Computed values

compound, space group, system, method, remark, result
4H-SiC, P63mc, "Cr on Si's site, 4H polytype, charge -1, spin 3/2, on the quasi-cubic site of Si, about Cs symmetry, nucleus: C with 3 Si at 1.85 to 1.86 Å and 1 Cr at 2.02 Å, 2.02 Å from the atom with the most spin", r2SCAN on HSE06 geometries, in a test radical the isotropic part was over 25% off the all-electron value, ¹³C Fermi contact term a -14.2 MHz; dipolar ¹³C hyperfine coupling constant T (A∥ = a_iso + 2T) 0.58 MHz
diamond (C), -, "monovacancy (VC), charge -2, spin 1, about C3v symmetry, nucleus: C with 4 C at 1.50 to 1.56 Å, 1.5 Å from the atom with the most spin, mean of 6 alike", PBEsol on HSE06 geometries, not a gapped ground state in this method, ¹³C Fermi contact term a -4.87 MHz; dipolar ¹³C hyperfine coupling constant T (A∥ = a_iso + 2T) 0.88 MHz; spin-up minus spin-down electron count in the atom's Voronoi cell 0.007 electrons